[r²SCAN+rVV10//rev-vdW-DF2] reaction Ti(CH3CH(CH3)O)4* → Ti(CH3CH(CH3)O)3(CH3C(CH3)O)* + H* on Si/Ti-terminated Ti5Si3(0001) (remark: this method puts whole depositions too far uphill; run without spin, with rev-vdW-DF2's change with spin added; the program warned about an electronic state): surface reaction energy ΔE, each adsorbate in its own cell = -0.54 eV
[binary-encounter-Bethe (BEB) theory on G0W0 levels//ωB97X-D3(BJ)] gaseous HfCpCl2, name: dichloro(cyclopentadienyl)hafnium (remark: not checked against measurements): total electron ionization cross section at 8 eV = 0.227 Å², total electron ionization cross section at 10 eV = 0.623 Å², total electron ionization cross section at 12 eV = 1.62 Å², total electron ionization cross section at 15 eV = 4.69 Å², total electron ionization cross section at 20 eV = 10.0 Å², total electron ionization cross section at 30 eV = 17.1 Å²
[r²SCAN on HSE06 geometries] hexagonal gallium nitride, Mg replacing Ga neighboring Ca replacing Ga, charge -1, spin 1/2, about Cs symmetry, nucleus: Ga with 4 N at 1.94 to 1.95 Å, 3.35 Å from the atom with the most spin: ⁶⁹Ga quadrupole coupling constant = 3.91 MHz, spin density integrated over the atom's Voronoi cell = -0.002 electrons
[harmonic transition-state theory on optB88-vdW//rev-vdW-DF2] reaction Cu(P(CH3)3)(acac)* + H* → Cu(P(CH3)3)* + Hacac* on Al-terminated θ-CuAl2(001) precovered with 16.4 H per nm², 1.83 nm² cell, Hacac: acetylacetone (enol), acac: acetylacetonate (remark: the same calculation in rev-vdW-DF2 missed its lab check on clean surfaces' barriers; the surface itself rearranges; a bond is so stretched that an adsorbate may be little more than its pieces; the layer rearranges into a higher form than its reference, and a lower one may exist; an adsorbed state may be short-lived; it may split as it lands; the barrier may be far too high, as the path may not begin at the reactant's lowest pose; may include a further rebuilding of the surface; only an estimate, as no saddle converged; may be too fast, as any rise to the separated fragments isn't counted): log10(k_f/s⁻¹) at 200 °C, per site at unit coverages = -10.0, log10(k_f/s⁻¹) at 300 °C, per site at unit coverages = -5.9, log10(k_f/s⁻¹) at 400 °C, per site at unit coverages = -2.9
[HSE06 hybrid DFT] Al on In's site with added F near the interface of amorphous HfO2 on amorphous In2O3, 3.0 Å into the amorphous In2O3 from interface 1 (remark: one site in one model): net spin magnetic moment in charge state -1 = 0.00 μ_B
[HSE06 + one-dimensional multiphonon theory] diamond cubic Si (space group Fd-3m), Ir on Si's site, net spin 0 μB at charge +1 and 1 μB at charge 0 (remark: from an extrapolated curve; other routes probably dominate; such values missed their lab check badly, and real capture can be far faster): electron trapping cross-section at 300 K, direct multiphonon mechanism, trap charge +1 before capture = 1.8e-17 cm², electron trapping cross-section at 150 K, direct multiphonon mechanism, trap charge +1 before capture = 2.7e-19 cm², electron trapping cross-section at 450 K, direct multiphonon mechanism, trap charge +1 before capture = 1.4e-16 cm², direct multiphonon rate coefficient for electron capture at T = 300 K into the defect with initial charge q = +1 = 3.7e-10 cm³/s, activation energy of the electron capture cross-section near 300 K, charge state +1 = 0.15 eV
[HSE06 on r²SCAN geometries] amorphous phase of In-Ga-Zn-O with 3:1:1 cation stoichiometry, In atom (bonded to 5 O at 2.11 to 2.17 Å), pristine, quenched model 8 (remark: such values missed their lab check, which had only other elements; a learned potential made the glass; the sign means little, as η is near 1): indium-115 quadrupolar coupling C_Q = -139 MHz
[r2SCAN meta-GGA] TaSi2 (space group P6222), La on Si's site (remark: not checked against measurements): heat of solution of lanthanum (references: bulk La and bulk Si) = 5.26 eV